Computed values

According to rev-vdW-DF2, N2 adsorbed on Co(0001) has a shortest N–Co bond length between adsorbate and surface of 1.81 Å and a N–N bond length in the adsorbate of 1.12 Å.

According to rev-vdW-DF2, SiN(C(CH3)(NCH(CH3)2))(CH(CH3)2)* on Co/Si-terminated CoSi2(110) has a shortest N–Co bond length between adsorbate and surface of 2.03 Å, a shortest Si–Co bond length between adsorbate and surface of 2.41 Å, a minimum Si-Si bond length between adsorbate and surface of 2.60 Å, a longest C-C bond length in the adsorbate of 1.53 Å, a longest C-N bond length in the adsorbate of 1.50 Å and a r(N–Si) within the adsorbate of 1.79 Å.

At the rev-vdW-DF2 level, adsorbed NO on Co/Si-terminated CoSi(100) shows a shortest N–Co bond length between adsorbate and surface of 1.65 Å and a r(N–O) within the adsorbate of 1.17 Å.